We ran rev-vdW-DF2//r²SCAN+rVV10 on a full inhibitor layer of 1,3-diisopropylimidazol-2-ylidene (bound by IiPr → C9H15N2* + ½ H2) on bare Ru(0001) (1.57 nm² cell, 1.9 molecules per nm²) (remark: r2SCAN+rVV10 missed its lab check on layers' densities and losses) and found that its mean ΔE_rxn per molecule is -1.82 eV and its reaction energy of putting back the most weakly held molecule is -1.07 eV.

We ran DFT (r2SCAN) on a Zn atom (bonded to 4 O; to 5 O without the defect; 3.86 Å from the defect) at an O vacancy holding two H (charge +2; as one H on metal and a hydroxyl; the missing O was bonded to 2 In and 2 Zn; nearest metals In at 2.0 Å, Zn at 2.5 Å, In at 2.8 Å, Zn at 3.1 Å and Zn at 3.5 Å) in amorphous In-Ga-Zn oxide (In:Ga:Zn = 1:1:2) (remark: not checked against measurements; a learned potential made the glass; without the cell's charged background, about 0.2 eV higher per unit of positive charge; with the core hole its sign may differ) and found that its initial-state Zn 1s core-level shift (CLS) from the mean Zn binding energy in the defect-free film is 0.23 eV and its Zn 1s BE shift (initial state only, same atom, defective minus pristine) is 0.24 eV.

We ran LC-ωPBE-D3(BJ)/SMD//B3LYP-D4 on the aqueous cleavage of the Si-O bond of Si(OH)F2-OSiH3 (a cluster model of SiO2) by water (helped by ethylenediamine) (3 further explicit waters, etchant at 1 mol/L, associative path) (remark: this method missed its lab check; the change with temperature is unreliable) and found that its common logarithm of the transition-state theory (TST) rate per bond per second in 1 molar etchant at 80 °C is 6.0.

We ran ωB97M-V//r²SCAN+rVV10 on the etch reaction ZrO2(s) + 4 HCOOH(g) → Zr(HCOO)4(g) + 2 H2O(g) of bulk ZrO2 crystal (P21/c) (remark: only r2SCAN+rVV10 has a lab check's verdict) and found that its overall reaction energy per atom removed is 0.73 eV.

We ran optB86b-vdW on r²SCAN geometries on Ta on Ni's site in NiAl (Pm-3m) (rich limits set by the pure elements or spontaneous vacancies, ignoring other compounds) (remark: not checked against measurements) and found that its defect formation energy of dissolved Ta, Ni-rich chemical potentials, bulk Ta reference is 2.88 eV and its defect formation energy of dissolved Ta, Al-rich chemical potentials, bulk Ta reference is 1.81 eV.

When the reaction Ta(NtBu)(NMe2)3 → Ta(NMe2)3* + NtBu* (Ta(NtBu)(NMe2)3 = (tert-butylimido)tris(dimethylamido)tantalum) on clean (110) surface of molybdenum (simulation cell cross-section 1.12 nm²) is calculated with r²SCAN+rVV10 (remark: crowded by its periodic images), the Ta–N separation at the saddle point for the bond that breaks is 2.76 Å and the lower limit of the transition-state imaginary frequency is 96 cm-1.

We ran DFT (r2SCAN) on interstitial Ga complexed with Ga-site Al in monoclinic gallium oxide (charge +1, on the Ga site with 4 O at 1.84 to 1.87 Å, atom: Al with 4 O at 1.72 to 1.83 Å and 1 Ga at 2.60 Å, part of the defect) and found that its ground-state Bader charge of Al is 2.48 e.

We ran B2GP-PLYP-D3(BJ)//ωB97X-D3(BJ) on the gas-phase dissociative ionization e⁻ + tBu-dad → (CH3)2CNCHCHNC(CH3)3⁺ (rearranged) + CH3 + 2 e⁻ (parent molecule: 1,4-di-tert-butyl-1,4-diazabutadiene) (remark: this method's mean absolute error is over its lab check's limit) and found that its reaction threshold energy from thermochemistry at 0 K is 8.13 eV.

When a freestanding 3.07-nm-thick (111)-oriented thin film of cobalt disilicide (Fm-3m, cubic) (30-atomic-layer slab, Si-terminated on both sides, unrelaxed spacing of 0.77 Å to the subsurface Co layer) is calculated with RPBE on rescaled r²SCAN geometries, the DOS at E_F is 0.441 states/(eV atom).

When a surface O atom (bonded to 2 Zn, and to Si of the adsorbate; 0.6 Å below the adsorbate-free surface's top heavy atom) beside reacted Si(OEt)4 (split into C6H15O3Si (on O and Zn) and C2H5O (on Zn)) on pristine am-InGaZnO4 surface (at a coverage of 0.86/nm²) is calculated with r²SCAN on r²SCAN+rVV10 geometries (remark: one small patch, and a learned potential made the glass; other products may be lower), the Bader charge on O in the ground state is -1.47 e and the atoms-in-molecules (AIM) charge on O with the core vacancy present and its charge counted is -0.87 e.

We ran ωB97M-V/SMD//B3LYP-D4 on the aqueous cleavage of the Si-O bond of Si(C(CH3)3)(OH)2-OSiH3 (a cluster model of a low-k film or a silane's monolayer) by OH⁻ (1 M etchant, 3 more waters treated explicitly, associative channel) (remark: this method missed its lab check; the change with temperature is unreliable) and found that its effective activation Gibbs energy at 80 °C (maximum rise above the lowest preceding minimum, reactants included) is 75.7 kJ/mol and its common logarithm of the transition-state theory (TST) rate per bond per second in 1 molar etchant at 80 °C is 1.7.

We ran RPBE on Ta-site Si in B1 tantalum carbide (remark: not checked against measurements) and found that its V_rel is -3.3 Å^3, its formation energy sensitivity to equibiaxial tensile strain in the (001) plane, ∂E_form/∂ε is 106 meV/% and its ∂E_form/∂ε for [100] uniaxial loading with free lateral relaxation, tensile strain positive is 45 meV/%.

We ran RPBE-D3//r²SCAN+rVV10 on Si2Cl6 adsorbed on F-terminated Si(100)-(2×1) with one F per dimer atom (associative (non-dissociative) adsorption at 0.85 nm⁻²) (remark: not checked against measurements) and found that its energy of adsorption, negative when adsorption is favorable is -0.33 eV.

When the reaction MoCl5 → MoCl4* + Cl* at a full inhibitor layer of butanethiol (bound by BuSH + OH* → C4H9S* + H2O; 3.0 per nm²), less one molecule per cell, on hydroxylated m-ZrO2(-111) with 4.5 bridging OH/nm² (simulation cell cross-section 1.33 nm²) is calculated with optB88-vdW//r²SCAN+rVV10 (remark: not checked against measurements; from a constrained structure, not a true saddle; the true top may be higher), the TS energy relative to separated reactants is -1.17 eV, the activation energy from the adsorbed state is 1.14 eV and the change in transition-state energy on inhibition, inhibited minus uninhibited, most favourable site on each surface is 1.56 eV.

When an O atom (bonded to 2 Ga and 1 Zn; 3.04 Å from the defect) at an O vacancy holding one H (charge -1; as H on metal; the missing O was bonded to 3 Ga; nearest metals In at 1.6 Å, Zn at 1.7 Å, In at 2.6 Å, Ga at 2.7 Å and Zn at 3.9 Å) in amorphous phase of In-Ga-Zn-O with 1:2:1 cation stoichiometry is calculated with DFT (r2SCAN) (remark: such values missed their lab check; a learned potential made the glass; metals trap two of the electrons, and in HSE06 such forms are almost never as stable as charge +1), the C_Q(¹⁷O) is 5.59 MHz and the quadrupole asymmetry parameter η is 0.26.

When the etch step *Al + *OH + HF(g) → *Al-F + H2O(g) (HF turning OH into H2O; once the site has reacted with 1 HF) on pristine α-Al2O3(0001) (1.37 nm^2 surface supercell) is calculated with r²SCAN+rVV10 (remark: a surface atom is also pulled from its site), the d(Al–F) of the new bond in the product is 1.64 Å.

We ran HSE06 ΔSCF on r²SCAN+rVV10 geometries on an O atom (in Cl2HHfO; bonded to H and Hf; accepting an H bond from O) of the adsorbed product of the step O-HfCl3* + H2O → O-HfCl2(OH)* + HCl (earlier: HfCl4 binds at O-H and loses Cl as HCl) on non-crystalline Ta2O5 carrying 4.7 OH per nm² of surface (at a coverage of 0.79/nm²) (remark: its lab check passed, but had no case like this; one small patch, and a learned potential made the glass; the surface is metastable, as it has a lower form; the product may have lower forms) and found that its O 1s core ionization energy (relative to the vacuum level of the surface with no adsorbate, calibrated using one experimental peak) is 536.15 eV and its O 1s binding energy shift relative to the substrate peak is 0.83 eV.

We ran CCSD(T)//ωB97X-D3(BJ) on the reaction SbH2I(g) + e⁻ → SbHI⁺(g) + H⁻(g) + e⁻ (remark: not checked against measurements) and found that its reaction threshold energy from thermochemistry at 0 K is 9.98 eV.

When LaGeI (P-3m1, trigonal) (DFT-r2SCAN optimised crystal structure) is calculated with r²SCAN+SOC + Boltzmann transport with a constant mean free path (remark: the same calculation in r2SCAN missed its lab check; without dispersion, so weakly bound layers or chains may lie too far apart; so anisotropic that a polycrystal's value can lie far from the mean; numerically unsure, as it hardly conducts in one direction), the 1/(e·abs(mean R_H)) at 295 K is 0.231 ×10²² cm⁻³.

When a Zn atom (bonded to 4 O; 3.75 Å from the defect) at an O vacancy (charge +2; the missing O was bonded to 1 Ga and 3 Zn; nearest metals Zn at 2.1 Å, Ga at 2.3 Å, Zn at 2.5 Å, Zn at 2.6 Å and Zn at 3.1 Å) in amorphous phase of In-Ga-Zn-O with 1:3:6 cation stoichiometry is calculated with DFT (r2SCAN) (remark: such values missed their lab check; a learned potential made the glass; includes a lasting rearrangement of the glass), the QCC C_Q for Zn-67 is 32.7 MHz and the quadrupole asymmetry parameter η is 0.79.

We ran DFT (r2SCAN) on a single interstitial Mo atom in a-TiN (geometry-optimized from the largest cavities, site average) (remark: not checked against measurements; a learned potential made the glass; the glass settled further at some sites) and found that its solution energy referenced to bulk Mo is 1.02 eV.

We ran r²SCAN with HSE06 band edges on Hf-site Sc in tetragonal hafnium oxide (remark: less sure for a partly filled d or f shell; the host's gap may be too narrow; this method missed its lab check) and found that its (+/-) defect level above the top of the valence band is 1.31 eV and its (+/-) defect level below the bottom of the conduction band is 5.06 eV.

When a C atom (in a molecule with no bond to the surface; bonded to 3 H and C; one of 4 alike) of intact adsorbed SiH3(NiPr2) on non-crystalline SiO2 carrying 4.1 OH per nm² of surface (at a coverage of 0.69/nm²) is calculated with HSE06 ΔSCF on r²SCAN+rVV10 geometries (remark: not checked against measurements; one small patch, and a learned potential made the glass; the surface is metastable, as it has a lower form; at best metastable, as a reacted form is lower), the BE(C 1s) − BE(C 1s, C bonded to 3 H and C in SiH3(NiPr2) gas) is 0.18 eV.

When π-Al9FeMg3Si5 (DFT-r2SCAN optimised crystal structure) is calculated with r²SCAN + Boltzmann transport with a constant relaxation time (remark: this method missed its lab check on Hall coefficients for a constant mean free path), the normal Hall coefficient at 295 K (low field along a, negative for n-type conduction) is 6.93 ×10⁻¹⁰ m³/C, the ordinary part of the weak-field Hall coefficient at 295 K for H//c (R_H < 0 if electron-like) is -8.55 ×10⁻¹⁰ m³/C and the ordinary Hall coefficient R_0 in the weak-field limit at 295 K, averaged over directions (negative for electron-like carriers) is 1.77 ×10⁻¹⁰ m³/C.